First-principles data

| Compound | Symmetry | Functional | Lowest optical phonon at the zone centre (negative if imaginary) [cm⁻¹] |
|---|---|---|---|
| WAlO4 | C2/m | PET-MAD-S 1.6 (machine-learned potential) | 162.9 |
| ordered MgGe0.5Si0.5P2 | I-4 | PBEsol | 107.2 |